| compound | case | functional | remark | ¹⁷⁷Hf principal hyperfine coupling constant (smallest in magnitude) [MHz] | ¹⁷⁷Hf principal hyperfine coupling constant (middle by magnitude) [MHz] | ¹⁷⁷Hf A-tensor eigenvalue of largest magnitude [MHz] |
|---|---|---|---|---|---|---|
| ferroelectric orthorhombic hafnia | nitrogen dopant on an oxygen site next to a scandium dopant on a hafnium site, charge +1, spin 1/2, on the O site with 3 Hf at a mean 2.10 Å, about C1 symmetry, nucleus: Hf with 7 O at 2.09 to 2.29 Å, 3.08 Å from the atom with the most spin | HSE06 | the electron may be partly the host's own; the isotropic part lacks core polarization | 23.6 | 23.7 | 30.9 |